Simulation summary

Task: estimate the vdW-DF3-opt2 result for the (001) surface plane of cubic WPd12 intermetallic (Im-3) (7.3 Å thin film).
Answer: work function 5.27 eV

Q: What does HISS give for the (100) surface of Pt5NiGeSi2 (I-4m2) (5.8 Å film) (remark: doubtful: the cell's symmetry or starting geometry may have kept it from a lower structure)?
A: The work function is 5.05 eV.

Task: estimate the BLYP result for the (11-20) surface plane of trigonal MgLaCu2Ga2 intermetallic (P-3m1) (8.5 Å thin film).
Answer: work function 3.10 eV

Task: estimate the optB88-vdW result for the (100) surface of MgPtIn (I4mm) (13.9 Å film).
Answer: work function 4.18 eV

Q: What does PBEsol give for the (110) surface plane of tetragonal TaB2 (tantalum diboride) (I4_1/amd) (11.2 Å thin film)?
A: The work function is 4.27 eV.
When TaB2 (P6/mmm) is measured, the work function is 4.09 eV (298 K).

Task: estimate the SG4 result for the (010) surface of TiAl2 (Pmmn) (3.7 Å film).
Answer: work function 3.75 eV

Q: What does r2SCAN+SOC give for the (100) surface of TiTa8 (I4/mmm) (9.8 Å film)?
A: The work function is 3.76 eV.

Task: estimate the SG4 result for the (11-20) surface of NiAs-type NbS (P63/mmc) (9.8 Å film).
Answer: work function 3.87 eV

Task: estimate the HSE06 result for a (001) film of Ag4Cu5 (about 12 Å thick ({531} on the underlying cubic axes), with Pt for the outermost Ag).
Answer: work function 4.77 eV

Task: estimate the SCAN result for the (11-20) surface plane of rhombohedral RbIrTe2 (rubidium iridium telluride) (R-3m) (6.2 Å thin film).
Answer: work function 3.33 eV

Q: What does r2SCAN give for a (100) film of W3MoC4 (tungsten molybdenum carbide) (~7 Å slab cut parallel to the {11-20} planes of the hexagonal parent structure)?
A: The work function is 4.59 eV.

Task: estimate the PBEsol result for the (11-20) surface plane of rhombohedral YNi4ZnSn2 intermetallic (R-3m) (8.4 Å thin film).
Answer: work function 4.36 eV